DFT results

| Compound | Space group | Case | Theory | Computed band gap [eV] |
|---|---|---|---|---|
| Ga₂In₂Se₃Te | No. 8 | ε_biax = +2% in the (100) plane, all other strains zero | r2SCAN+rVV10 | 0.6 |